DFT results

[binary-encounter-Bethe (BEB) theory on Hartree-Fock orbitals with an ωB97M-V threshold] gaseous PtI, name: platinum monoiodide (remark: not checked against measurements; its ionization threshold is unsure; Hartree-Fock's electronic state may differ from DFT's): 10 eV total electron ionisation (EI) cross-section = 0.650 Å², 12 eV total electron ionisation (EI) cross-section = 1.85 Å², 15 eV total electron ionisation (EI) cross-section = 4.01 Å², 20 eV total electron ionisation (EI) cross-section = 6.90 Å², 30 eV total electron ionisation (EI) cross-section = 10.1 Å², 50 eV total electron ionisation (EI) cross-section = 12.0 Å²
[HSE06-D3(BJ)//r2SCAN+rVV10] Ge(100)-(2×1):H with one H per dimer atom, etch step (*Ge)2GeF2 + H2O(g) → (*Ge)GeF2(OH) + *GeH (H2O breaking the Ge-Ge back bond; once the site has reacted with 1 HF), 1.28 nm² cell (remark: r2SCAN+rVV10 missed its lab check on barriers): reaction barrier measured from the adsorbed initial state = 1.69 eV, saddle-point energy relative to the separated-reactant asymptote = 1.37 eV, activation energy of the reverse reaction = 1.05 eV, overall barrier height (largest energy of any state relative to any preceding state) = 1.69 eV
[optB88-vdW//rev-vdW-DF2] CH3C(C)C(C)CH2(a) → CH3C(C)C(C)CH(a) + H(a) on the Ru(10-11) facet (remark: the same calculation in rev-vdW-DF2 missed its lab check): activation energy from the adsorbed reactant = 0.80 eV
[LC-ωPBE-D3(BJ)/SMD//B3LYP-D4] aqueous oxidation of the Si-Si bond of Si(OSiH3)3-SiH3 (a cluster model of silicon under its native oxide) by peracetic acid, 3 further explicit waters, etchant at 1 mol/L, multistep oxidation (remark: this method missed its lab check; the change with temperature is unreliable): lg(k/s⁻¹) per bond from Eyring theory at 80 °C and c(etchant) = 1 mol/L = -3.8
[optB88-vdW//r2SCAN+rVV10] bare (111) face of copper, reaction [C4H10O3P]* + Ru(dmbd)(CO)3 → [C4H10O3P]Ru(dmbd)(CO)2* + CO (Ru(dmbd)(CO)3 = tricarbonyl(2,3-dimethylbutadiene)ruthenium) at a full inhibitor layer of butylphosphonic acid (bound by BuPO3H2 → PC4H10O3* + ½ H2; 5.4 per nm²), less one molecule per cell,, 1.48 nm² cell (remark: not checked against measurements; from a constrained structure, not a true saddle; the reference layer relaxed to a lower form): ΔE‡ relative to the separated reactants = 2.62 eV, energy barrier with respect to the adsorbed state = 3.26 eV
[r2SCAN on r2SCAN+rVV10 geometries] hydrogenated amorphous silicon carbonitride (a-SiCN:H, 39 at.% H, Si36N22C28H54 cell), reaction Si-H + H2O → Si-OH + H2 of one molecule with one Si-H bond, at one 1.49 Å bond picked as typical, with the attacked Si bonded to 1 H and 3 C, and the leaving H to 1 Si (remark: the same calculation in r2SCAN+rVV10 missed its lab check on reaction energies; the glass is a bond-switching model): net reaction energy (zero at infinitely separated molecule and glass, byproduct evolved as free gas, exothermic negative) = -0.96 eV
[B2GP-PLYP-D3(BJ)//ωB97X-D3(BJ)] gas-phase dissociative ionization e⁻ + Rh(thd)(CO)2 → Rh(thd)(CO)⁺ + CO + 2 e⁻, thd: 2,2,6,6-tetramethyl-3,5-heptanedionato (remark: not checked against measurements): thermodynamic threshold energy at 0 K = 9.96 eV
[r2SCAN] In-Zn-O in the amorphous phase (In:Zn at. ratio 1:3), interstitial H (charge 0; as H on metal; nearest metals Zn at 1.7 Å, Zn at 1.8 Å, Zn at 2.8 Å, Zn at 2.9 Å and In at 2.9 Å) (remark: not checked against measurements; a learned potential made the glass; the structure isn't a minimum in HSE06; this form is never the stable one in HSE06): standard deviation σ of the entire In, Ga and H hyperfine pattern in ESR = 14.5 mT, overall ESR hyperfine broadening from In, Ga and H nuclei (standard deviation σ, single dominant nucleus excluded) = 5.1 mT, spin PR (fraction of the ~150-atom supercell) = 0.053
[a collision-limit estimate on ωB97M-V//PBE0-D3(BJ)] gas-phase reaction InMe3(NH2Me) → InMe3 + MeNH2 (remark: not checked against measurements): log10 k_∞ (s⁻¹), upper bound, 200 °C = 10.0, log10 k_∞ (s⁻¹), upper bound, 300 °C = 11.3, log10 k_∞ (s⁻¹), upper bound, 400 °C = 12.3
[HSE06] monoclinic ZrHfO4 (space group No. 7), point defect C(O), polar orthorhombic phase, Hf and Zr in alternate (001) planes, charge +1, spin 1/2, on the O site with 2 Hf and 2 Zr at a mean 2.19 Å, about C1 symmetry, nucleus: C with 1 O at 1.43 Å, 2 Zr at 2.23 to 2.26 Å and 2 Hf at 2.36 to 2.53 Å, part of the defect and with the most spin (remark: this charge is never the stable one): ¹³C hyperfine tensor eigenvalue with the smallest absolute value = -5.32 MHz, middle principal component of the carbon-13 HFC tensor (ordered by magnitude) = -10.6 MHz, A(¹³C) principal value (largest in magnitude) = 179 MHz, core-polarization correction to the ¹³C Fermi-contact hyperfine coupling = -72.1 MHz
[rev-vdW-DF2//r2SCAN+rVV10] a-HfO2 with a surface OH coverage of 6.7 per nm², reaction MoCl5 → MoCl4* + Cl* at a full inhibitor layer of 3-hexyne (bound by hexyne + H* → C6H11*; 2.5 per nm²), 1.19 nm² cell (remark: not checked against measurements; in the adsorbed product the ligand only bridges to the surface; includes a rearrangement of the surface; one patch of a glass that a learned potential made): reaction energy to the adsorbed products, relative to the separated reactants = -1.21 eV
[ωB97M-V/C-PCM//B3LYP-D4] aqueous cleavage of the Si-H bond of Si-H on the dimer of a nine-atom cage cut from Si(100) and capped with H (a cluster model of silicon) by OH⁻, 3 further explicit waters, etchant at 1 mol/L, associative path (remark: this method missed its lab check; in ωB97M-V/SMD it lies below a neighboring minimum, so is no barrier from that side): Gibbs free energy of TS3 (H transfer) relative to the separated reactants at 25 °C = 60.5 kJ/mol
[r2SCAN+rVV10] one Ti atom adsorbed on 2% biaxially tensile-strained free-standing pristine monolayer 1H-MoS2, at the transition state for passing through: sheet deformation energy = 6.33 eV
[DD-PBE0] interstitial H in a non-crystalline In-Ga-Zn mixed oxide (In:Ga:Zn = 5:1:6 by moles of metal), 162-atom sample no. 2, Fermi level at the conduction band minimum, against ½H2 (remark: a learned potential made the glass; not checked against measurements): formation energy of the energetically most favourable site, charge +1 = -0.80 eV, E_form at the most stable site (q = -1, hydride only for q = -1) = 0.27 eV
[transition-state theory on rev-vdW-DF2//r2SCAN+rVV10] bare W(110), reaction Hf(NMe2)4 → C8H23HfN4* + H* (by C-H scission; Hf(NMe2)4 = tetrakis(dimethylamido)hafnium) at a full inhibitor layer of butyl(dimethylamino)dimethylsilane (bound by SiMe2(nBu)(NMe2) → SiC8H20N* + ½ H2; 2.0 per nm²), less one molecule per cell,, 1.48 nm² cell, gas at 10 Pa (remark: not checked against measurements; with estimated vibrations): Arrhenius parameter E_a for the rate constant from the adsorbed state at 250 °C = 0.63 eV, log10 of the first-order rate constant for reaction of the adsorbed species, in s⁻¹, at 250 °C = 2.5, decadic logarithm of the reaction probability per incident molecule at 250 °C = -10.8
[LAK + Boltzmann transport with a constant mean free path] orthorhombic Sr2LiGe3 (space group No. 69), r2SCAN structure, axes a < b < c (remark: the same calculation in r2SCAN missed its lab check; the mean Hall coefficient's sign depends on the scattering that is assumed; so anisotropic that a polycrystal's value can lie far from the mean): low-field ordinary Hall constant at 295 K for a field applied along the a direction (positive if hole-like) = -17.3 ×10⁻¹⁰ m³/C, ordinary Hall effect (OHE) coefficient in a weak b-axis magnetic field at 295 K (negative for electrons) = -32.9 ×10⁻¹⁰ m³/C, ordinary Hall coefficient R_0 in the low-field limit (T = 295 K, H ∥ c, negative for electrons) = 40.5 ×10⁻¹⁰ m³/C, ordinary Hall coefficient R_0 in the weak-field limit at 295 K, averaged over directions (negative for electron-like carriers) = -3.23 ×10⁻¹⁰ m³/C
[transition-state theory on r2SCAN+rVV10] a-Al2O3 with a surface OH coverage of 7.2 per nm², reaction O-H* + GeCl4 → O-GeCl3* + HCl, 1.11 nm² cell, gas at 10 Pa (remark: this method missed its lab check on sticking probabilities; includes a surface proton's move; one patch of a glass that a learned potential made; the slab has a lower form): Arrhenius parameter E_a for the rate constant from the adsorbed state at 250 °C = 0.20 eV, log10 of the forward prefactor in s⁻¹ at 250 °C, with the adsorbed state as the initial state = 12.5, log10 of the first-order rate constant for reaction of the adsorbed species, in s⁻¹, at 250 °C = 10.6
[RPBE//rev-vdW-DF2] surface reaction CCHCH2CCCH2CHC(ads) + O(ads) → CCHCH2CCCHCHC(ads) + OH(ads) on Rh(211): E_a relative to separately adsorbed reactants = 1.03 eV
[DD-PBE0] F_O defect in amorphous InGaZnO4, at an O site originally bonded to Ga at 1.84 Å, Ga at 1.88 Å, Zn at 2.03 Å, Fermi level at the conduction band minimum, against ½F2 and ½O2 (remark: a learned potential made the glass; not checked against measurements; one site in one model; includes a lasting rearrangement of the glass): formation energy at charge -1 = 1.40 eV
[HSE06 on r2SCAN geometries] amorphous Ga2O3, Ga atom (bonded to 5 O; 2.94 Å from the defect) at an O vacancy holding one H (charge -1; as H on metal; the missing O was bonded to 3 Ga; nearest metals Ga at 1.3 Å, Ga at 1.6 Å, Ga at 2.6 Å, Ga at 3.5 Å and Ga at 3.5 Å) (remark: such values missed their lab check; a learned potential made the glass; metals trap two of the electrons, and in HSE06 such forms are almost never as stable as charge +1): quadrupole interaction constant C_Q of the ⁷¹Ga nucleus = -13.1 MHz
[r2SCAN with a full core hole] non-crystalline In–Ga–Zn oxide with [In]:[Ga]:[Zn] = 2:1:2, O atom (of a hydroxyl; neighbours In at 2.08 Å (which has 4 O), In at 2.15 Å (6 O); H at 0.985 Å; 0.98 Å from the defect) at interstitial H (charge +1; as a hydroxyl; nearest metals Ga at 2.4 Å, In at 2.4 Å, In at 2.7 Å, Zn at 2.8 Å and Zn at 3.0 Å), 1 eV broadening, energy scale calibrated to ZnO's measured peak (remark: not checked against measurements; a learned potential made the glass): absolute height of the 1st of 3 peaks in the oxygen K-edge absorption spectrum = 0.78 Mb, σ_peak (O K-edge, 2nd of 3 peaks) = 1.22 Mb, O K-edge absorption cross section at the 3rd of 3 peaks = 0.35 Mb
[rev-vdW-DF2//r2SCAN+rVV10] amorphous HfOF2, reaction Hf* + 4 F* + 3 SiCl4(g) → Hf vacancy + HfFCl3(g) + 3 SiFCl3(g) at a top Hf atom (originally bonded to 6 F), 1.39 nm² cell (remark: r2SCAN+rVV10 missed its lab check on which materials etch; one site of one small amorphous model): overall reaction energy, normalised to the number of atoms removed = 1.44 eV
[HSE06 on r2SCAN+rVV10 geometries] wurtzite Al0.83Sc0.17N doped with 33.3% Ga on the cation sites, stress-free, one quasi-random Al24Ga16Sc8N48 cell (remark: this method missed its lab check): calculated VBM–CBM gap (counting any defect levels) = 4.5 eV
[r2SCAN on r2SCAN+rVV10 geometries] a-AlN, one H2 molecule, at one cell's bottleneck, in a ring of 3 Al and 3 N atoms, centred 1.74 Å from the nearest atom of the undisturbed glass, closest contact H to N 1.70 Å (remark: not checked against measurements; a learned potential made the glass; for the intact gas, which may also react with the glass): permeation barrier (highest point on the lowest-barrier path through the glass, relative to the free gas) = 4.53 eV, energy barrier for diffusion along the easiest path through the glass (highest point minus lowest-energy site) = 3.79 eV